{"formula": "ordered Co2Hf0.5Ti0.5Ge2", "sg": "No. 65", "xc": "PBE", "E_form [eV per atom]": -0.33}
{"formula": "Hf5Sr", "sg": "No. 10", "xc": "LDA", "D(E) averaged from about 0.2 eV below to about 0.2 eV above EF [states/eV per atom]": 1.273}